Calculated properties

HSE06 on r²SCAN geometries gives an O atom (bonded to 3 In at 2.06 to 2.15 Å) in amorphous In-Ga-Zn-O (In:Ga:Zn = 3:2:1) (quenched sample no. 8, free of defects) (remark: such values missed their lab check; a learned potential made the glass) a ¹⁷O C_Q of -4.69 MHz.

HSE06 on r²SCAN geometries gives an O atom (bonded to 1 Ga and 2 Zn at 1.81 to 1.94 Å) in amorphous Ga-Zn oxide (Ga:Zn = 2:1) (defect-free, quenched sample 4) (remark: such values missed their lab check; a learned potential made the glass) a ¹⁷O C_Q of 5.36 MHz.

HSE06 on r²SCAN geometries predicts that an O atom (bonded to 3 In and 1 Zn; 3.05 Å from the defect) at an O vacancy with one H 2.2 Å away (charge -1; as H on metal; the missing O was bonded to 2 In and 1 Zn; the metals nearest to the vacant site are In at 1.6 Å, Zn at 1.7 Å, In at 2.4 Å, Ga at 3.3 Å and In at 3.5 Å) in amorphous In-Ga-Zn-O (In:Ga:Zn = 3:1:1) (remark: such values missed their lab check; a learned potential made the glass; it may ionize in a larger cell; metals trap two of the electrons, and in HSE06 such forms are almost never as stable as charge +1) has a ¹⁷O C_Q of -3.62 MHz.

HSE06 on r²SCAN geometries predicts that an O atom (bonded to 3 Ga; 3.25 Å from the defect) at an O vacancy with one H 2.9 Å away (charge -1; as H on metal; the missing O was bonded to 4 Ga; the metals nearest to the vacant site are Ga at 1.4 Å, Ga at 1.5 Å, Ga at 2.4 Å, Ga at 3.5 Å and Ga at 3.8 Å) in amorphous InGaO_x (In/Ga = 1/5) (remark: such values missed their lab check; a learned potential made the glass; metals trap two of the electrons, and in HSE06 such forms are almost never as stable as charge +1) has a ¹⁷O C_Q of 6.29 MHz.

HSE06 on r²SCAN geometries gives an O atom (bonded to 2 In and 2 Ga; to 2 In and 1 Ga without the defect; 3.58 Å from the defect) at interstitial H (charge -1; as a hydroxyl; nearest metals Ga at 2.4 Å, Ga at 2.5 Å, Ga at 2.7 Å, Ga at 2.8 Å and In at 3.2 Å) in amorphous InGaO_x (In/Ga = 1/2) (remark: such values missed their lab check; a learned potential made the glass; it may ionize in a larger cell; metals trap two of the electrons, and in HSE06 such forms are almost never as stable as charge +1) a ¹⁷O C_Q of -3.44 MHz.

r²SCAN gives an O atom (bonded to 2 In and 2 Zn at 1.92 to 2.54 Å) in amorphous In-Ga-Zn-O (In:Ga:Zn = 2:1:3) (quenched sample no. 4, free of defects) (remark: such values missed their lab check; a learned potential made the glass) a ¹⁷O C_Q of 2.17 MHz and an EFG asymmetry parameter η of 0.16.

HSE06 on r²SCAN geometries predicts that an O atom (bonded to 2 Ga and 1 Zn; to 2 Ga and 2 Zn without the defect; 1.98 Å from the defect) at an O vacancy holding one H (charge +1; as H on metal; the missing O was bonded to 3 Ga; nearest metals Ga at 1.9 Å, Ga at 2.0 Å, Ga at 2.1 Å, Ga at 3.0 Å and Ga at 3.5 Å) in amorphous Ga-Zn oxide (Ga:Zn = 5:1) (remark: such values missed their lab check; a learned potential made the glass) has a ¹⁷O C_Q of 5.91 MHz.

LAK on r²SCAN geometries gives an O atom (bonded to 1 In and 2 Zn; 3.26 Å from the defect) at interstitial H (charge +1; as a hydroxyl; nearest metals Zn at 2.4 Å, In at 2.6 Å, Zn at 2.8 Å, In at 2.9 Å and In at 2.9 Å) in amorphous InZnO_x (In/Zn = 2/1) (remark: such values missed their lab check; a learned potential made the glass) a ¹⁷O C_Q of -1.80 MHz.

r²SCAN predicts that an O atom (bonded to 5 Zn at 2.01 to 2.20 Å) in amorphous In-Zn oxide (In:Zn = 1:2) (defect-free, quenched sample 3) (remark: such values missed their lab check; a learned potential made the glass) has a ¹⁷O C_Q of 2.53 MHz and an EFG asymmetry parameter η of 0.42.

LAK on r²SCAN geometries predicts that an O atom (bonded to 2 Ga and 1 Zn; 3.05 Å from the defect) at an O vacancy holding two H (charge +2; as one H on metal and a hydroxyl; the missing O was bonded to 1 In, 2 Ga and 1 Zn; nearest metals Ga at 1.8 Å, Ga at 2.3 Å, In at 2.4 Å, Zn at 2.8 Å and Ga at 3.4 Å) in amorphous In-Ga-Zn-O (In:Ga:Zn = 2:3:1) (remark: such values missed their lab check; a learned potential made the glass; the sign means little, as η is near 1) has a ¹⁷O C_Q of 3.89 MHz.

LAK on r²SCAN geometries gives an O atom (bonded to 1 Ga and 3 Zn; 3.31 Å from the defect) at an O vacancy holding one H (charge +1; as H on metal; the missing O was bonded to 1 Ga and 3 Zn; nearest metals Zn at 1.9 Å, Ga at 2.0 Å, Zn at 2.0 Å, Zn at 2.4 Å and Zn at 3.1 Å) in amorphous GaZnO_x (Ga/Zn = 1/5) (remark: such values missed their lab check; a learned potential made the glass; the sign means little, as η is near 1) a ¹⁷O C_Q of -3.13 MHz.

LAK on r²SCAN geometries predicts that an O atom (bonded to 4 In; 2.32 Å from the defect) at an O vacancy (charge +2; the missing O was bonded to 4 In; nearest metals In at 2.2 Å, In at 2.4 Å, In at 2.6 Å, In at 2.7 Å and In at 3.5 Å) in amorphous InGaO_x (In/Ga = 2/1) (remark: such values missed their lab check; a learned potential made the glass) has a ¹⁷O C_Q of -3.37 MHz.

HSE06 on r²SCAN geometries predicts that an O atom (bonded to 2 Ga and 1 Zn at 1.81 to 1.89 Å) in amorphous Ga-Zn oxide (Ga:Zn = 1:2) (defect-free, quenched sample 7) (remark: such values missed their lab check; a learned potential made the glass) has a ¹⁷O C_Q of 5.31 MHz.

r²SCAN gives an O atom (bonded to 2 In and 2 Zn; 3.40 Å from the defect) at an O vacancy holding one H (charge -1; as H on metal; the missing O was bonded to 1 In and 3 Zn; nearest metals Zn at 2.2 Å, Zn at 2.2 Å, Zn at 2.2 Å, In at 2.3 Å and Zn at 2.7 Å) in amorphous InZnO_x (In/Zn = 1/1) (remark: such values missed their lab check; a learned potential made the glass; it may ionize in a larger cell; metals trap two of the electrons, and in HSE06 such forms are almost never as stable as charge +1) a ¹⁷O C_Q of 2.91 MHz and an EFG asymmetry parameter η of 0.28.

HSE06 on r²SCAN geometries gives an O atom (neighbours In at 2.07 Å (which has 5 O), In at 2.14 Å (5 O), In at 2.17 Å (6 O), In at 2.64 Å (6 O); 2.57 Å from the defect) at an O vacancy with one H 2.8 Å away (charge -1; as H on metal; the missing O was bonded to 3 In; the metals nearest to the vacant site are In at 1.5 Å, In at 1.9 Å, In at 2.3 Å, In at 2.8 Å and In at 3.4 Å) in amorphous In-Zn oxide (In:Zn = 5:1) (remark: such values missed their lab check; a learned potential made the glass; metals trap two of the electrons, and in HSE06 such forms are almost never as stable as charge +1) a ¹⁷O C_Q of 4.63 MHz and an EFG asymmetry parameter η of 0.83.

LAK on r²SCAN geometries gives an O atom (bonded to 3 In and 1 Ga; 3.21 Å from the defect) at an O vacancy (charge +2; the missing O was bonded to 2 In and 1 Ga; nearest metals In at 2.0 Å, Ga at 2.1 Å, Ga at 2.5 Å, In at 2.7 Å and Ga at 3.3 Å) in a-InGaZnO4 (cooling rate 3 K/ps) (remark: such values missed their lab check; a learned potential made the glass; the sign means little, as η is near 1) a ¹⁷O C_Q of -1.53 MHz.

HSE06 on r²SCAN geometries predicts that an O atom (bonded to 2 Ga and 1 Zn at 1.84 to 1.92 Å) in amorphous GaZnO_x (Ga/Zn = 1/1) (quenched sample no. 8, free of defects) (remark: such values missed their lab check; a learned potential made the glass) has a ¹⁷O C_Q of 5.94 MHz.

r²SCAN predicts that an O atom (bonded to 2 In and 1 Ga; 3.07 Å from the defect) at interstitial H (charge +1; as a hydroxyl; nearest metals Ga at 2.4 Å, In at 2.6 Å, In at 2.6 Å, In at 2.7 Å and In at 2.9 Å) in amorphous In-Ga oxide (In:Ga = 1:1) (remark: such values missed their lab check; a learned potential made the glass) has a ¹⁷O C_Q of 5.69 MHz and an EFG asymmetry parameter η of 0.26.